- hydroxylated α-cristobalite SiO2(101) (4.9 OH/nm², single silanols), etch step (*O)Si(OH)3 + H3PO4(g) → *OH + Si(OH)3(OPO(OH)2)(g) (H3PO4 breaking the last Si-O back bond; once the site has reacted with 2 H2O), cell area 1.63 nm²: RPBE//r²SCAN+rVV10 (remark: r2SCAN+rVV10 missed its lab check on barriers) barrier height ΔE‡ above the adsorbed pre-reaction complex 2.14 eV, E_TS (relative to separated reactants) 1.68 eV
- bare C54-TiSi2(001), reaction RuCpEt(CO)2 → C9H9O2Ru* + H* (by C-H scission; RuCpEt(CO)2 = dicarbonyl(cyclopentadienyl)(ethyl)ruthenium), 1.57 nm² cell: r²SCAN+rVV10 (remark: this method missed its lab check on barriers; includes a rearrangement of the surface; the adsorbed molecule has a nearly broken bond; the slab has a lower form) barrier height measured from the adsorbed state 0.85 eV